{"formula": "orthorhombic AuY4Te3", "sg": "No. 65", "xc": "r²SCAN+rVV10", "electric field gradient (EFG) V_zz at gold nuclei [×10²¹ V/m²]": 27.0, "EFG asymmetry parameter η at the Au site": 0.34, "abs(C_Q) for Au [MHz]": 358, "position of the highest-frequency peak in the gold NQR spectrum [MHz]": 182}
{"formula": "triclinic AuKI6", "sg": "No. 2", "case": "Mössbauer hyperfine parameters of 197Au", "xc": "r²SCAN+rVV10", "quadrupole splitting ΔE_Q of Au [mm/s]": 1.47, "electric field gradient (EFG) V_zz at gold nuclei [×10²¹ V/m²]": 13.4, "EFG asymmetry parameter η at the Au site": 0.49}
{"formula": "orthorhombic MoVSr2O6", "sg": "No. 67", "xc": "r²SCAN+U shifted to the HSE06 gap", "n(589 nm)": 1.40}
{"formula": "Ti6NiRh", "sg": "I4/mmm", "xc": "DFT (r2SCAN)", "electron population outside the atomic regions per formula unit": 0.42}
{"formula": "L12 Ru3Nb", "case": "neutral missing Nb atom (V(Nb)), in the niobium-rich limit", "xc": "DFT (r2SCAN)", "remark": "ends as Ru on Nb's site, 4.7 Å from a vacancy of Ru", "formation energy [eV]": 3.47}
{"formula": "tetragonal AuNi3La2As4", "sg": "No. 115", "case": "Mössbauer hyperfine parameters of 197Au", "xc": "DFT (r2SCAN)", "quadrupole splitting ΔE_Q of Au [mm/s]": -0.05, "electric field gradient (EFG) V_zz at gold nuclei [×10²¹ V/m²]": -0.44, "EFG asymmetry parameter η at the Au site": 0.00}
{"formula": "triclinic Co3Rb6Cl14", "sg": "No. 1", "xc": "hybrid DFT (HSE06)", "calculated electronic band gap [eV]": 1.16}
{"formula": "monoclinic Ag3IrMg6", "sg": "No. 11", "case": "Mössbauer hyperfine parameters of 193Ir", "xc": "DFT (r2SCAN)", "quadrupole splitting ΔE_Q of Ir [mm/s]": -0.41, "electric field gradient (EFG) V_zz at iridium nuclei [×10²¹ V/m²]": -2.34, "EFG asymmetry parameter η at the Ir site": 0.92}
{"formula": "Mn4CoPt15", "sg": "P4/mmm", "xc": "r²SCAN+SOC", "anisotropy constant K [MJ/m³]": 0.43, "E_MAE [meV per magnetic atom]": 0.16, "μ₀H_K [T]": 1.3, "magnetic hardness parameter κ": 0.86, "upper bound on (BH)_max [kJ/m³]": 146}
{"formula": "CoNi2Pd3", "sg": "Pmmn", "xc": "DFT (r2SCAN)", "Co 3d partial density of states at the Fermi level per eV per Co atom": 0.84, "Ni 3d partial density of states at the Fermi level per eV per Ni atom": 0.68, "Pd 4d partial density of states at the Fermi level per eV per Pd atom": 0.41}
{"formula": "orthorhombic PdCaP2O7", "sg": "No. 74", "case": "Cl replacing O (Cl(O)), Wyckoff position 16j (0.22, 0.14, 0.44), chemical potential limit giving the lowest defect formation energy", "xc": "r²SCAN with HSE06 band edges", "defect formation energy of the -1 charge state for E_F at the valence band edge [eV]": 4.69}
{"formula": "hexagonal Os", "sg": "No. 194", "xc": "DFT (r2SCAN)", "electric field gradient (EFG) V_zz at osmium nuclei [×10²¹ V/m²]": -6.21, "EFG asymmetry parameter η at the Os site": 0.00, "abs(C_Q) for Os [MHz]": 129, "position of the highest-frequency peak in the osmium NQR spectrum [MHz]": 64.6}
{"formula": "Fm-3m Cs2TeBr6(111) on R-3m Bi2Te3(0001)", "xc": "r²SCAN+rVV10 with HSE06 band edges", "E_v(Cs2TeBr6) - E_v(Bi2Te3) [eV]": -1.07, "E_c(Cs2TeBr6) - E_c(Bi2Te3) [eV]": 1.28}
{"formula": "tetragonal Ga5Mn2V", "sg": "No. 139", "xc": "r²SCAN+SOC", "orbital magnetic moment of manganese with spins along c [Bohr magnetons]": 0.016, "local orbital moment on Mn for spin quantisation along the a axis [Bohr magnetons]": 0.012}
{"formula": "V2CrRh9", "sg": "P4/mmm", "xc": "r²SCAN+SOC", "orbital magnetic moment of chromium with spins along c [Bohr magnetons]": 0.003, "local orbital moment on Cr for spin quantisation along the a axis [Bohr magnetons]": -0.007}
{"formula": "tetragonal Ga2Ir4MnCr", "sg": "No. 123", "xc": "DFT (r2SCAN)", "EFG asymmetry parameter η at the Cr site": 0.11, "EFG asymmetry parameter η at the Mn site": 0.41}